DFT results

MACE-MPA-0 (machine-learned potential) predicts that CdSnO3 in R32 has a formation energy of -1.5 eV atom⁻¹.
r2SCAN+D3(BJ) predicts that K3NaTe2O6 in P-3 has a formation energy of -1.7 eV atom⁻¹.
PET-OMat-S (machine-learned potential) gives RhCo2Ni in Pmm2 a formation energy of 0.0 eV atom⁻¹.
SevenNet-0 (machine-learned potential) gives rhombohedral YAlN2 in R3m, rhombohedral a formation energy of -1.2 eV atom⁻¹.